DD-PBE0 on HSE06 geometries run on GaInO4Zn (P2/m, no. 10), In-site W, Ga and Zn ordered in rows, charge +1, spin 1, on the In site with 6 O at a mean 2.19 Å, about C2h symmetry, nucleus: W with 6 O at 2.02 to 2.13 Å, part of the defect and with the most spin (remark: transition-metal guests' couplings missed their lab check; sensitive to the k-mesh; much of the isotropic part may be the PAW potential's error; the PAW potential made test molecules' isotropic parts too large; rough, as it's sensitive to the k-mesh; the orbital term is left out, and may be large; the isotropic part lacks core polarization) finished: A_iso(¹⁸³W) = -136 MHz
DD-PBE0 on HSE06 geometries run on ordered Hf0.5Zr0.5O2 (Pc, no. 7), complex formed by Hf-site Al and Hf-site W, polar orthorhombic phase, Hf and Zr in alternate (001) planes, charge -2, spin 3/2, about C1 symmetry, nucleus: W with 6 O at 2.07 to 2.17 Å, part of the defect and with the most spin (remark: transition-metal guests' couplings missed their lab check; much of the isotropic part may be the PAW potential's error; the PAW potential made test molecules' isotropic parts too large; the orbital term is left out, and may be large; the isotropic part lacks core polarization) finished: A_iso(¹⁸³W) = -153 MHz
DD-PBE0 on HSE06 geometries run on monoclinic HfO2 (P21/c), Lu on Hf's site next to W on Hf's site, charge -1, spin 1, about C1 symmetry, nucleus: W with 7 O at 1.99 to 2.19 Å, part of the defect and with the most spin (remark: transition-metal guests' couplings missed their lab check; much of the isotropic part may be the PAW potential's error; the PAW potential made test molecules' isotropic parts too large; the orbital term is left out, and may be large; the isotropic part lacks core polarization) finished: A_iso(¹⁸³W) = -197 MHz